Computed values

crystal, space group, case, theory, remark, gallium-69 hyperfine parameter along the principal axis of weakest coupling [MHz], ⁶⁹Ga principal hyperfine coupling constant (second largest in magnitude) [MHz], largest-magnitude principal value of the ⁶⁹Ga hyperfine tensor [MHz]
wurtzite GaN, P63mc, "interstitial F next to interstitial F, charge -1, spin 1/2, about Cs symmetry, nucleus: Ga with 4 N at 1.92 to 1.95 Å, 4.02 Å from the atom with the most spin, mean of 2 alike", HSE06, the isotropic part lacks core polarization, -1.46, -4.10, -4.61